Si3Ti2V in Amm2, (010) surface, film thickness 3.7 Å | r2SCAN | γ_surf 2.27 J m⁻²
Al3CuPd2 in P4/mmm, (101) surface, film thickness 8.6 Å | HSE06 | electronic density of states near the Fermi level (within about 0.2 eV) 0.311 states/eV per atom
Zr2N in I41/amd, (110) surface, 7.9 Å film | HSE06 | calculated VBM–CBM gap 0.00 eV
LaMg2Zn2 in I4/mmm, (100) surface, film thickness 6.5 Å | HSE12 | vacuum work function 3.23 eV
AlFe3Ge in R-3m, (10-11) surface, film thickness 4.2 Å | r2SCAN | calculated VBM–CBM gap 0.00 eV
BeZnS2 in Pna21, (100) surface, 9.3 Å film | WC | E_vac − E_VBM 6.27 eV
MoSe4Sn in Cm, neutral tin monovacancy (VSn), supercell size: 36 atoms, reference: pure elements | PET-OMat-S (machine-learned potential) (remark: doubtful: it includes the strain energy of another functional's geometry) | ΔE_f 1.06 eV
O2ZnZr4 in P2_1/m, neutral zinc monovacancy (VZn), simulation box of 28 atoms | HSE06 | electronic density of states near the Fermi level (within about 0.4 eV) 0.395 states/eV per atom
L12 Rh3Ti, substitutional palladium on the rhodium site (PdRh), 1 of 24 replaced | vdW-DF-cx | electronic density of states near the Fermi level (within about 0.4 eV) 0.885 states/eV per atom
CuMo2Ru in P4mm, (110) surface, film thickness 6.7 Å | SOGGA | vacuum work function 5.00 eV
W2MnB2 in P4/mbm, neutral O interstitial, 30-atom cell | PBEsol (remark: not the ground state; doubtful: the cells may be in different spin or electronic states, so their differences needn't come from the stated change) | electronic density of states near the Fermi level (within about 0.4 eV) 0.505 states/eV per atom | spin polarization around the Fermi energy 6.76 % | total spin magnetic moment of the cell 5.7 μB
Ag3In in P6_3/mmc, (0001) surface, film thickness 9.5 Å | PBEsol | vacuum work function 4.52 eV
HfMg3Zr12 in P4/mmm, neutral zirconium monovacancy (VZr) (site 2 of 5), supercell size: 32 atoms, reference: pure elements | OFR2 (remark: doubtful: it includes the strain energy of another functional's geometry) | ΔE_f 2.55 eV
Ta3W3Mo in R3m | EAM (force field) (remark: without LO-TO splitting) | highest optical phonon frequency at Γ 208 cm^-1
Al2AsBP2 in I-4m2 | PBEsol+D3 | m_h* (harmonic average over directions) 0.287 m_0
CuCd2GaS4 in Cm, Ge substituting for Ga, 1 in 4 | PBEsol | calculated occupied-unoccupied gap 0.000 eV
AlGe2Ni9 in P4/mmm, neutral aluminum-on-germanium antisite (AlGe), supercell size: 48 atoms, reference: pure elements | PBEsol | ΔE_f -0.38 eV
La2CrIr3P4 in P-4m2 | HSE12s (remark: not the ground state) | electronic density of states near the Fermi level (within about 0.4 eV) 0.251 states/eV per atom | spin polarization around the Fermi energy -4.11 % | largest on-site spin moment 3.482 μB
Mo6TaV in P4/mmm, neutral vanadium-on-molybdenum antisite (site 2 of 3), simulation box of 32 atoms | optB88-vdW | electronic density of states near the Fermi level (within about 0.4 eV) 0.580 states/eV per atom
hexagonal perovskite barium nickel trioxide, substitutional tantalum on the nickel site (TaNi), 1 of 6 replaced | LDA+U | total spin magnetic moment of the cell 1 μB | largest on-site spin moment 0.902 μB
BNi2Sc in P3_212, substitutional copper on the nickel site (CuNi), 1 of 18 replaced | r2SCAN+rVV10 | substitution energy 0.82 eV
Al16HfIr2Ti3 in I4mm | r2SCAN | theoretical density 5.310 g cm⁻³ | mean nearest-neighbour distance 2.658 Å | unit-cell edge length a 5.796 Å | unit-cell parameter c 21.19 Å | mean bond length at the Hf site for 12-fold coordination 2.875 Å | mean bond length at the Ti site for 12-fold coordination 2.846 Å
La8Sb5Te in I-4, substitutional molybdenum on the antimony site (MoSb) (site 2 of 2), 1 of 10 replaced | AM05 | electronic density of states near the Fermi level (within about 0.4 eV) 0.886 states/eV per atom
AsHfTi in I4/mmm | r2SCAN | electronic density of states near the Fermi level (within about 0.4 eV) 0.511 states/eV per atom | G_Hill 76.48 GPa | isotropic Young's modulus in the Voigt–Reuss–Hill (VRH) scheme 196.4 GPa | C11 221.0 GPa | C12 131.8 GPa | C13 94.88 GPa